Computed values

| formula | system | theory | remark | result |
|---|---|---|---|---|
| wurtzite AlN with Zn on 16.7% of the cation sites and Si on 16.7% of the cation sites | (0001) film at +3% biaxial strain, one quasi-random Al32Zn8Si8N48 cell, single domain | DFT (PBEsol) | not checked against measurements | elastic constant C11 308 GPa; elastic constant C12 91 GPa; elastic constant C13 100 GPa; elastic constant C33 285 GPa; elastic constant C44 108 GPa |
| wurtzite GaN doped with Si (6.25% of cation sites), charge-compensated by cation vacancies (2.08% of cation sites) | zero pressure, one Ga44Si3N48 SQS | r2SCAN+rVV10 | - | volume per cation site 22.30 Å³; c/a ratio 1.630; mean internal parameter u 0.3766 |